Calculated properties

crystal  symmetry  theory  result
monoclinic Y₈Co₃CuS₄  Cm  MACE-MPA-0 (machine-learned potential)  shear modulus (Hill average) 44.20 GPa; Young's modulus (Hill average) 111.1 GPa; highest zone-centre vibration of the computed cell 270.2 cm⁻¹; energy of mixing from Y2CuS and Y2CoS in the Cmcm structure 3.602 meV/atom; Poisson's ratio (Hill average) 0.256; longitudinal speed of sound in a polycrystal 5.058 km/s
Ni3Fe3Cu2  Cmmm  PET-OMat-S (machine-learned potential)  shear modulus (Hill average) 72.15 GPa; Young's modulus (Hill average) 188.4 GPa; highest zone-centre vibration of the computed cell 279.1 cm⁻¹; Poisson's ratio (Hill average) 0.305; longitudinal speed of sound in a polycrystal 5.483 km/s; transverse speed of sound in a polycrystal 2.901 km/s